First-principles data

compound  space group  system  theory  remark  result  lab value
Sr5CaZn4  P4/mmm  -  r²SCAN  -  formation energy -0.13 eV per atom  -
potassium hexabromotellurate (K₂TeBr₆)  P2₁/c  Cl-for-Br substitution (site 1 of 3), 4.17% Cl doping  HSE06  -  lattice constant a 7.612 Å; lattice constant b 8.088 Å; lattice constant c 13.02 Å; mean distance from the doped site to its nearest neighbour 2.555 Å; change in volume per atom -0.411 %  -
Y₂Sc₃AlN₆  C2  Mg-for-Sc substitution (site 2 of 3), substitution level 1/12  HSE06  doubtful: it includes the strain energy of another functional's geometry  substitution energy 3.96 eV  -
MgYHgIn  Imm2  -  PBEsol  -  volume 22.9 Å³ per atom  -
MoPt₂Cu (110) surface  P4/mmm  7.8 Å thick layer  r²SCAN  -  mean distance to the nearest neighbour 2.630 Å; distance between the film's outermost nuclei 5.826 Å; shortest distance between two atoms 2.587 Å  -
PdAg₄Zn₅  P4/mmm  -  r²SCAN  -  lattice constant a 3.123 Å; lattice constant c 15.56 Å; density 9.457 g/cm³; mean distance to the nearest neighbour 2.690 Å; shortest distance between two atoms 2.628 Å  -
MgBe2Te3  Cc  (010) surface, 18.9 Å film  HISS  -  electron affinity 3.02 eV  -
Co₄Ni (010) surface  Immm  7.0 Å thick layer  PBEsol  -  calculated band gap 0.00 eV  -
Pt₈Ge (001) surface  I4/mmm  5.9 Å thick layer  HSE06  -  density of states within about 0.2 eV of the Fermi level 0.627 states/eV per atom  -
DyAl₃B₄O₁₂  R32  -  r2SCAN+SOC  -  largest spin moment on one atom 4.792 μB; largest orbital moment on one atom, in size 0.764 μB  -
HfZrS₃Te  P3̄m1  neutral Zr-site vacancy, pure-element reservoirs, 36-atom supercell  HSE06+D3(BJ)  doubtful: it includes the strain energy of another functional's geometry  formation energy 5.42 eV  -
TiCoAl4  Amm2  neutral Co vacancy, 36-atom cell  r2SCAN+rVV10  -  density of states within about 0.4 eV of the Fermi level 0.527 states/eV per atom  -
AuCu₃Al₂ (001) surface  I4₁/amd  11.5 Å thick layer  HSE06  -  work function 4.52 eV  -
PrNi₄Cd  F4̄3m  Hg-for-Cd substitution, substitution level 1/4  BEEF-vdW  doubtful: it includes the strain energy of another functional's geometry  substitution energy 0.46 eV  -
SrCaZnS₃  Cmcm  -  PBEsol  -  calculated band gap 2.29 eV  -
NaLi4NBr2  R-3m  (11-20) surface, 7.6 Å film  HSE12s  -  calculated band gap 2.18 eV  -
Cd₄HgSeTe₄  P1  -  SCAN  doubtful: it includes the strain energy of another functional's geometry  energy of mixing from Cd5SeTe4 and Hg5SeTe4 in the I-4 structure 4.959 meV/atom  -
lithium arsenide (Li₃As)  P6₃/mmc  -  r²SCAN  -  lattice constant a 4.342 Å; lattice constant c 7.766 Å  a = 4.396 Å (Na3As type)
Na₂CdSnTe₄  I4̄  -  PBEsol  -  calculated widest gap near the Fermi level 1.094 eV; calculated gap between filled and empty levels 1.094 eV  -
PdAuIn₄  P4/mmm  neutral Au on the Pd site, simulation box of 24 atoms  r²SCAN  -  mean outward shift of the defect site's first shell of neighbours 0.060 Å; largest shift of a host atom 0.060 Å  -
In₇PdSb₈  P4̄m2  dopants far apart  LDA  doubtful: it includes the strain energy of another functional's geometry  interaction energy of the pair (negative for attraction) 0.019 eV  -
SrCa₂ZnN  P4/mmm  neutral native N interstitial, simulation box of 30 atoms  HISS  -  density of states within about 0.4 eV of the Fermi level 0.470 states/eV per atom  -
triiron aluminide (Fe₃Al)  -  thin film exposing the (101̄0) face, film thickness ca. 9 Å, Miller–Bravais indices {10-10} in the hexagonal parent, Mn substitution at the outermost Fe positions  HSE06  doubtful  work function 4.61 eV  -
Ga₇AlP₃As₅  Cm  Te-for-As substitution (site 4 of 5), substitution level 1/10  PBEsol  doubtful  substitution energy 1.06 eV  -
Hf2S  P63/mmc  (11-20) surface, 8.4 Å film  PBEsol  -  density of states within about 0.2 eV of the Fermi level 0.725 states/eV per atom  -
stannite-type CZTS  -  -  sX-LDA  -  calculated widest gap near the Fermi level 1.251 eV; calculated gap between filled and empty levels 1.251 eV  -
Pt₇Ga₂Sn (100) surface  I4/mmm  6.1 Å thick layer  PBEsol  -  surface energy 1.75 J/m²  -
MgRh₂Zn₃Si₂  P3m1  Bi-for-Si substitution (site 1 of 2), substitution level 1/8  r²SCAN  -  substitution energy 2.12 eV  -
CaMnFeSi₂ (100) surface  I4̄m2  5.8 Å thick layer  HSE06  -  net magnetic moment 1.17 μB per atom  -
Ba2AgSi  R3m  (11-20) surface, 9.1 Å film  LDA  -  density of states within about 0.2 eV of the Fermi level 0.748 states/eV per atom  -
TaRuSi  P2₁/m  -  vdW-DF2  -  density of states within about 0.4 eV of the Fermi level 0.634 states/eV per atom  -
BaAgBi  P6̄m2  -  r2SCAN+SOC  doubtful: it includes the strain energy of another functional's geometry  formation energy -0.74 eV per atom  -